* amorphous SiO2 sandwiched between Ru(0001) electrodes with 1.1 additional O atoms/nm², Ru atom (bonded to 11 Ru at 2.55 to 2.75 Å; 2.6 Å from the defect's centre; 2.1 Å into the electrode from the electrode's outer plane) at a Ru vacancy (4.2 Å into the electrode from the electrode's outer plane) in a stack: r2SCAN ΔSCF (remark: atoms' shifts narrowly missed their lab check; one small model of the interface) Ru 3d binding-energy shift from gaseous RuO4 (Fermi-level reference for the solid, vacuum-level reference for the gas) -15.19 eV, Ru 3d binding energy shift with respect to the average peak position within the electrode without the defect -0.07 eV
* amorphous HfO2 layer contacted on both sides by Ru(0001), Ru atom (bonded to 1 O at 2.17 Å, 9 Ru at 2.62 to 2.75 Å and 1 Hf at 3.57 Å; in the electrode's outer plane) in a stack: LAK ΔSCF on r2SCAN geometries (remark: atoms' shifts narrowly missed their lab check; one small model of the interface; the stack has a lower, rebuilt form) Ru 3d binding-energy shift from gaseous RuO4 (Fermi-level reference for the solid, vacuum-level reference for the gas) -15.49 eV, Ru 3d core-level shift (CLS) with respect to the mean line inside the electrode -0.25 eV